Simulation summary

Q: What does harmonic transition-state theory on r²SCAN+rVV10//rev-vdW-DF2 give for the reaction Ir(EtCp)(CO)2* → Ir(cyclo[C(CHCH3)CHCHCHCH])(CO)2* + H* on Ir(111) precovered with 5.6 CO per nm² (cell cross-section 1.61 nm^2) (remark: the same calculation in rev-vdW-DF2 missed its lab check on clean surfaces' barriers; may be too fast, as any rise to the separated fragments isn't counted)?
A: The log10 of the forward rate constant in s⁻¹ (200 °C) is 7.1, the log10 of the forward rate constant in s⁻¹ (300 °C) is 8.1 and the log10 of the forward rate constant in s⁻¹ (400 °C) is 8.7.